With rev-vdW-DF2, we obtain for an ordered monolayer of the carboxylic acid C7H5F9O2 (R-COOH → RCOO* + ½ H2, R = 1H,1H,2H,2H-perfluorohexyl) on pristine Au(111) (grafting density 2.75 molecules/nm², 1 per simulation cell) (remark: this kind of calculation missed its lab check; such tilts were far too large; without the herringbone reconstruction) a tail tilt angle θ from the surface normal of 58 °.
With RPBE on rescaled r2SCAN geometries, we obtain for a free-standing 1.13 nm thick (110) film of CoSi2 (space group Fm-3m) (6 atomic layers, with 5 N atoms/nm² adsorbed in an ordered layer on the top face) an electronic density of states D(E_F) per atom of the conducting material of 0.492 states/(eV atom).